| Crystal | Symmetry | System | Method | Remark | Result |
|---|---|---|---|---|---|
| Ti-Ga-Sn compound Ti4Ga5Sn | #83 | (110) face, 4.5 Å thick | DFT-r2SCAN | - | mean nearest-neighbor separation 2.642 Å; slab thickness d between the centres of the outermost atoms 3.315 Å; separation of the closest pair of atoms 2.590 Å |
| magnesium lanthanum iridium oxide MgLa2IrO6 | - | (010) surface slab, roughly 8 Å in thickness, outermost O sites occupied by Se | DFT-PBEsol | - | mean nearest-neighbor separation 2.126 Å; thickness t measured between outermost atomic centres 9.710 Å; substituent–host NN distance in the slab 2.306 Å |
| Pt-Ag compound PtAg3 | - | (11-20) surface slab, film thickness ~8 Å, {110}-oriented with respect to the parent cubic axes, Cu in place of the outermost Ag | DFT-PBEsol | - | mean nearest-neighbor separation 2.574 Å; thickness t measured between outermost atomic centres 6.500 Å; substituent–host NN distance in the slab 2.549 Å |
| tantalum niobium phosphide Ta2NbP | #63 | (010) face, 4.8 Å thick | DFT-r2SCAN | - | mean nearest-neighbor separation 2.568 Å; slab thickness d between the centres of the outermost atoms 3.264 Å; separation of the closest pair of atoms 2.566 Å |
| Ag-Cu compound Ag2Cu3 | #139 | (101) face, 8.2 Å thick | DFT-r2SCAN | - | mean nearest-neighbor separation 2.508 Å; slab thickness d between the centres of the outermost atoms 7.190 Å; separation of the closest pair of atoms 2.420 Å |
| Pt-Au-Sn compound Pt2AuSn4 | - | (0001) surface slab, thickness t ≈ 9 Å (ordered-cell indices), Al substitution at the outermost Sn sites | DFT-PBEsol | - | mean nearest-neighbor separation 2.661 Å; thickness t measured between outermost atomic centres 6.553 Å; substituent–host NN distance in the slab 2.589 Å |
| titanium germanide Ti2Ge | #129 | (001) face, 14.2 Å thick | DFT-r2SCAN | - | mean nearest-neighbor separation 2.617 Å; slab thickness d between the centres of the outermost atoms 11.57 Å; separation of the closest pair of atoms 2.614 Å |
| orthorhombic ZrCaO3 | - | (001) face, 5.6 Å thick | DFT-HSE06 | - | mean nearest-neighbor separation 2.058 Å; slab thickness d between the centres of the outermost atoms 4.615 Å; separation of the closest pair of atoms 1.932 Å |
| SrAu2SiSe4 | I222 | (010) surface, 7.7 Å film | DFT-HSE06 | - | mean nearest-neighbor separation 2.432 Å; slab thickness d between the centres of the outermost atoms 7.200 Å; separation of the closest pair of atoms 2.278 Å |
| TiGeO4 | C2/m | (110) surface, 3.5 Å film | DFT-HSE06 | - | mean nearest-neighbor separation 1.809 Å; slab thickness d between the centres of the outermost atoms 2.481 Å; separation of the closest pair of atoms 1.748 Å |
| Nb2W8Mo | C2/m | (001) surface, 20.5 Å film | DFT-r2SCAN | - | mean nearest-neighbor separation 2.704 Å; slab thickness d between the centres of the outermost atoms 19.54 Å; separation of the closest pair of atoms 2.569 Å |
| WTaS3Se | #8 | ultrathin sheet, 2-layer slab | r2SCAN+D3(BJ) | - | mean nearest-neighbor separation 2.443 Å; thickness t measured between outermost atomic centres 9.455 Å; average interlayer distance d 6.202 Å |
| Pt-Au-Zn compound Pt2AuZn6 | #12 | (100) face, 8.1 Å thick | DFT-r2SCAN | - | mean nearest-neighbor separation 2.564 Å; slab thickness d between the centres of the outermost atoms 6.830 Å; separation of the closest pair of atoms 2.472 Å |
| LaRuSbO6 | P312 | (11-20) surface, 10.5 Å film | DFT-HSE06 | - | mean nearest-neighbor separation 1.942 Å; slab thickness d between the centres of the outermost atoms 9.679 Å; separation of the closest pair of atoms 1.714 Å |
| calcium magnesium oxide Ca2MgO3 | #71 | (001) face, 19.5 Å thick | DFT-HSE06 | - | mean nearest-neighbor separation 2.218 Å; slab thickness d between the centres of the outermost atoms 17.75 Å; separation of the closest pair of atoms 2.078 Å |
| Co-Cu compound CoCu4 | #166 | (0001) face, 10.3 Å thick | DFT-r2SCAN | - | mean nearest-neighbor separation 2.507 Å; slab thickness d between the centres of the outermost atoms 8.303 Å; separation of the closest pair of atoms 2.507 Å |
| WSb2S | #12 | (010) face, 4.8 Å thick | DFT-r2SCAN | - | mean nearest-neighbor separation 2.553 Å; slab thickness d between the centres of the outermost atoms 3.662 Å; separation of the closest pair of atoms 2.296 Å |
| ZrPtPdIn | F-43m | (110) surface, 6.9 Å film | DFT-r2SCAN | - | mean nearest-neighbor separation 2.756 Å; slab thickness d between the centres of the outermost atoms 4.901 Å; separation of the closest pair of atoms 2.704 Å |
| Ti2NbPd8 | C2/m | (001) surface, 12.0 Å film | DFT-r2SCAN | - | mean nearest-neighbor separation 2.615 Å; slab thickness d between the centres of the outermost atoms 11.22 Å; separation of the closest pair of atoms 2.483 Å |
| molybdenum aluminum sulfide Mo4AlS8 | #119 | (001) face, 4.8 Å thick | DFT-r2SCAN | - | mean nearest-neighbor separation 2.303 Å; slab thickness d between the centres of the outermost atoms 2.873 Å; separation of the closest pair of atoms 2.290 Å |
| barium palladium oxide BaPdO3 | #186 | (10-10) face, 9.8 Å thick | DFT-HSE06 | - | mean nearest-neighbor separation 2.131 Å; slab thickness d between the centres of the outermost atoms 7.989 Å; separation of the closest pair of atoms 1.980 Å |
| Co-Pt compound CoPt4 | #87 | (110) face, 12.9 Å thick | DFT-PBEsol | - | mean nearest-neighbor separation 2.629 Å; slab thickness d between the centres of the outermost atoms 11.66 Å; separation of the closest pair of atoms 2.561 Å |
| CaBa2SeO6 | #225 | (110) face, 5.8 Å thick | DFT-HSE06 | - | mean nearest-neighbor separation 2.004 Å; slab thickness d between the centres of the outermost atoms 4.902 Å; separation of the closest pair of atoms 1.710 Å |
| HfIn2SiO7 | #8 | (010) face, 8.8 Å thick | DFT-HSE06 | - | mean nearest-neighbor separation 1.832 Å; slab thickness d between the centres of the outermost atoms 8.085 Å; separation of the closest pair of atoms 1.617 Å |
| ordered Hf0.5Zr0.25Ti0.25Se2 | #12 | ultrathin sheet, 3-layer slab | HSE06+D3 | - | mean nearest-neighbor separation 2.608 Å; thickness t measured between outermost atomic centres 15.79 Å; average interlayer distance d 6.311 Å |
| palladium nickel telluride Pd2NiTe2 | #72 | (010) face, 16.9 Å thick | DFT-r2SCAN | - | mean nearest-neighbor separation 2.585 Å; slab thickness d between the centres of the outermost atoms 14.90 Å; separation of the closest pair of atoms 2.523 Å |
| Mg2Cd3S5 | I-4m2 | (100) surface, 8.2 Å film | DFT-HSE06 | - | mean nearest-neighbor separation 2.440 Å; slab thickness d between the centres of the outermost atoms 7.195 Å; separation of the closest pair of atoms 2.374 Å |
| Co-V compound CoV | #221 | (110) face, 10.1 Å thick | DFT-r2SCAN | doubtful | mean nearest-neighbor separation 2.453 Å; slab thickness d between the centres of the outermost atoms 8.217 Å; separation of the closest pair of atoms 2.393 Å |
| Ru-Al compound RuAl2 | #139 | (101) face, 14.6 Å thick | DFT-r2SCAN | - | mean nearest-neighbor separation 2.548 Å; slab thickness d between the centres of the outermost atoms 13.54 Å; separation of the closest pair of atoms 2.515 Å |
| magnesium scandium sulfide MgScS2 | #166 | (11-20) face, 10.8 Å thick | DFT-r2SCAN | - | mean nearest-neighbor separation 2.537 Å; slab thickness d between the centres of the outermost atoms 9.160 Å; separation of the closest pair of atoms 2.501 Å |
| indium manganese iodide InMnI3 | #12 | (110) face, 8.5 Å thick | DFT-PBEsol | not the ground state | mean nearest-neighbor separation 2.775 Å; slab thickness d between the centres of the outermost atoms 6.925 Å; separation of the closest pair of atoms 2.595 Å |
| ordered Sc2In0.5Al0.5 | - | (11-20) surface slab, roughly 7 Å in thickness, outermost Al sites occupied by Ge | DFT-PBEsol | - | mean nearest-neighbor separation 2.877 Å; thickness t measured between outermost atomic centres 5.141 Å; substituent–host NN distance in the slab 2.697 Å |